Simulation summary

* MgLiP (space group P4/nmm), temperature: 600, doping: 20: r2SCAN ratio of the best axis's power factor to that of a mix of grains, with holes 1.31
* VCu₂LiSe₄ (space group P4̄2m): r2SCAN density 4.36 g/cm³, energy above competing phases 3 meV/atom, cohesive energy 3.78 eV/atom
* CsCaN₃Cl₂ (space group Pnma): r2SCAN calculated band gap 5.04 eV
* Zn₂P₂Se₆ (space group R3̄): derived from a calculation of effective masses (r2SCAN on HSE06+D3's structure, without spin-orbit coupling) mean hole mass within the layers in r2SCAN 0.47 mₑ